{"formula": "the Mo adatom on Mo/Si-terminated C11b MoSi2(110)", "case": "ideal cut", "xc": "PBEsol + transition-state theory with r²SCAN vibrations", "remark": "the same calculation in r2SCAN missed its lab check on pure metals' adatoms; its lowest form is Mo on Si's site plus Si adatom; this ideal face wouldn't be stable in equilibrium; may not be converged with the cell's size", "log10 of the surface mass-transport diffusivity δD in cm³/s at 100 °C (along [-110], stoichiometric crystal)": -61.3, "log10 of the surface mass-transport diffusivity δD in cm³/s at 300 °C (along [-110], stoichiometric crystal)": -43.2, "log10 of the surface mass-transport diffusivity δD in cm³/s at 400 °C (along [-110], stoichiometric crystal)": -38.2}
{"formula": "the W adatom on Si-terminated C11b WSi2(101)", "case": "ideal cut, lowest-energy termination", "xc": "r²SCAN + transition-state theory with r²SCAN vibrations", "remark": "this method missed its lab check on pure metals' adatoms; uses lower magnetic states in which it wasn't relaxed; this ideal face wouldn't be stable in equilibrium; may not be converged with the cell's size", "log10 of the surface mass-transport diffusivity δD in cm³/s at 100 °C (along [010], stoichiometric crystal)": -53.6, "log10 of the surface mass-transport diffusivity δD in cm³/s at 300 °C (along [010], stoichiometric crystal)": -38.1, "log10 of the surface mass-transport diffusivity δD in cm³/s at 400 °C (along [010], stoichiometric crystal)": -33.8}